DFT results

amorphous Ga-Zn oxide (Ga:Zn = 2:1), Ga atom (with a share of the trapped electrons; neighbours O at 1.89, 1.90 and 1.97 Å; nearest metal Ga at 2.43 Å; 1.75 Å from the defect) at an O vacancy holding one H (charge -1; as H on metal; the missing O was bonded to 3 Ga; nearest metals Ga at 1.2 Å, Ga at 1.8 Å, Ga at 2.8 Å, Ga at 2.9 Å and Zn at 3.5 Å) / r2SCAN (remark: such values missed their lab check; a learned potential made the glass; metals trap two of the electrons) / quadrupole coupling C_Q of ⁷¹Ga -25.7 MHz / field-gradient asymmetry η 0.74
amorphous In-Ga-O with In:Ga = 1:5, Ga atom (neighbours O at 1.81, 1.82, 1.89 and 1.93 Å; nearest metal Ga at 2.79 Å; 2.06 Å from the defect) at an O vacancy (charge +2; the missing O was bonded to 3 Ga; nearest metals Ga at 1.7 Å, Ga at 2.1 Å, Ga at 2.2 Å, Ga at 2.5 Å and Ga at 3.3 Å) / LAK on r2SCAN geometries (remark: such values missed their lab check; a learned potential made the glass) / quadrupole coupling C_Q of ⁷¹Ga 24.6 MHz / field-gradient asymmetry η 0.82
amorphous Ga-Zn-O with Ga:Zn = 5:1, Ga atom (bonded to 5 O; 2.84 Å from the defect) at interstitial H (charge +1; as a hydroxyl; nearest metals Ga at 2.4 Å, Ga at 2.4 Å, Ga at 2.8 Å, Ga at 3.0 Å and Ga at 3.1 Å) / LAK on r2SCAN geometries (remark: such values missed their lab check; a learned potential made the glass) / quadrupole coupling C_Q of ⁷¹Ga 21.5 MHz
amorphous Ga2O3, Ga atom (bonded to 4 O at 1.85 to 1.91 Å), defect-free, quenched sample 8 / r2SCAN (remark: such values missed their lab check; a learned potential made the glass) / quadrupole coupling C_Q of ⁷¹Ga 20.3 MHz / field-gradient asymmetry η 0.18
amorphous In-Ga-O with In:Ga = 1:2, Ga atom (bonded to 4 O; 3.57 Å from the defect) at interstitial H (charge -1; as H on metal; nearest metals Ga at 1.8 Å, In at 2.0 Å, In at 2.7 Å, Ga at 3.2 Å and In at 3.4 Å) / HSE06 on r2SCAN geometries (remark: such values missed their lab check; a learned potential made the glass; usually not the lowest form at this charge) / quadrupole coupling C_Q of ⁷¹Ga 16.9 MHz
amorphous In-Ga-Zn-O (In:Ga:Zn = 1:4:1), Ga atom (bonded to 4 O at 1.80 to 1.92 Å), quenched structure 4, no defects / r2SCAN (remark: such values missed their lab check; a learned potential made the glass) / quadrupole coupling C_Q of ⁷¹Ga -19.2 MHz / field-gradient asymmetry η 0.75